DFT results

amorphous In-Ga-Zn oxide (In:Ga:Zn = 1:1:2), O atom (bonded to 2 Ga and 1 Zn; 3.37 Å from the defect) at an O vacancy with one H 2.2 Å away (charge -1; as H on metal; the missing O was bonded to 2 Ga and 1 Zn; the metals nearest to the vacant site are Ga at 1.6 Å, Zn at 1.7 Å, Ga at 2.7 Å, Zn at 3.1 Å and Zn at 3.2 Å)
functional: LAK on r2SCAN geometries
remark: such values missed their lab check; a learned potential made the glass; metals trap two of the electrons, and in HSE06 such forms are almost never as stable as charge +1; includes a lasting rearrangement of the glass
C_Q(¹⁷O): 4.83 MHz

amorphous In-Ga-Zn oxide (In:Ga:Zn = 2:1:3), O atom (bonded to 2 In and 1 Zn; 3.40 Å from the defect) at an O vacancy holding one H (charge -1; as H on metal; the missing O was bonded to 2 In and 2 Zn; nearest metals Zn at 1.8 Å, Zn at 1.9 Å, In at 2.4 Å, In at 3.1 Å and Zn at 3.5 Å)
functional: r2SCAN
remark: such values missed their lab check; a learned potential made the glass; the structure isn't a minimum in HSE06; it may ionize in a larger cell; metals trap two of the electrons, and in HSE06 such forms are almost never as stable as charge +1
C_Q(¹⁷O): 5.54 MHz
ηQ: 0.51